* BaSc4Al5 (P4/mmm, no. 123): DFT-PBEsol bulk modulus 63 GPa
* MgBeSi2As2P2 (C2, no. 5): DFT-r2SCAN bulk modulus 81 GPa
* Nb4Co4SiGe3 (P-43m, no. 215): DFT-r2SCAN bulk modulus 199 GPa
* Na2PbI4 (Cmmm, no. 65): HSE12s bulk modulus 10 GPa
* Pd3Zn2O8 (C2/m, no. 12): DFT-PBEsol bulk modulus 143 GPa
* Ag8In2Sn (C2/m, no. 12): PET-MAD-S 1.6 (machine-learned potential) bulk modulus 72 GPa
* ZrCrAlC (P-6m2, no. 187): MACE-MPA-0 (machine-learned potential) bulk modulus 155 GPa
* RbGeSbBr6 (P312, no. 149): DFT-PBEsol bulk modulus 11 GPa
* Mg2GePbP4 (I-4): MACE-MPA-0 (machine-learned potential) bulk modulus 64 GPa
* Ti8Ni2CuAg (I4/mmm): DFT-HSE06 bulk modulus 138 GPa
* LuSc3C3 (Cc, no. 9): DFT-PBEsol bulk modulus 117 GPa
* Cu2CdSnBi2 (P-4m2, no. 115): MACE-MPA-0 (machine-learned potential) bulk modulus 53 GPa
* CaMg3C6 (Pm, no. 6): Hartree-Fock bulk modulus 83 GPa
* As7P (P1, no. 1): rVV10 bulk modulus 31 GPa
* Sn3Ge5Si4 (Pm, no. 6): GFN1-xTB (tight binding) bulk modulus 68 GPa
* CsPbIBr2 (cesium lead iodide dibromide) (Cmc21, no. 36): PET-OMAD-S (machine-learned potential) bulk modulus 15 GPa
* Y2Rh2In (Immm, no. 71): DFT-PBEsol bulk modulus 112 GPa
* Ca3MgC6 (Pm, no. 6): DFT-HSE06 bulk modulus 68 GPa
* Ti3Cu4Ge2 (P-62m, no. 189): MACE-MPA-0 (machine-learned potential) bulk modulus 138 GPa
* LaZn2As2 (P-3m1, no. 164): DFT-PBEsol bulk modulus 76 GPa
* BaMg2P2O8 (R-3, no. 148): DFT-PBEsol bulk modulus 73 GPa
* Rb2NaMnH6 (P-3m1, no. 164): MACE-MPA-0+D3(BJ) (machine-learned potential) bulk modulus 18 GPa
* Ti3Ta3GeSi2 (P-62m, no. 189): DFT-PBEsol bulk modulus 188 GPa
* TiNi3Al4 (I4/mmm, no. 139): MEAM (force field) (remark: doubtful: it relaxed to a cell whose proportions differ from the given one's by over 8%) bulk modulus 149 GPa
* Sc4Al2As5Se (P1): DFT-PBEsol bulk modulus 81 GPa
* Ca3AuIn3Ge2 (P-62m, no. 189): PET-OMat-S (machine-learned potential) bulk modulus 51 GPa
* HfIr2Ga (Fmmm, no. 69): DFT-PBEsol bulk modulus 239 GPa
* Hf2Pd2Au (Cmcm, no. 63): PET-MAD-S 1.6 (machine-learned potential) (remark: doubtful) bulk modulus 147 GPa
* Rb4Zn2PbSn (Amm2, no. 38): DFT-r2SCAN bulk modulus 14 GPa
* Ag2In2SSe3 (C2): DFT-PBEsol bulk modulus 53 GPa
* KCdBiCl6 (P312): DFT-PBEsol bulk modulus 14 GPa
* Sr6Te5Se (C2/m, no. 12): MACE-MPA-0 (machine-learned potential) bulk modulus 35 GPa